Within r2SCAN meta-GGA, Na$_4$Mn$_2$Sc$_3$RhS$_{10}$ in P3m1, #156 is found to have a volumetric mass density of 3.20 g/cm^3, a formation energy ΔE$_{cp}$ relative to the most competing phases of 16 meV/atom and an E$_{coh}$ of 4.50 eV/atom.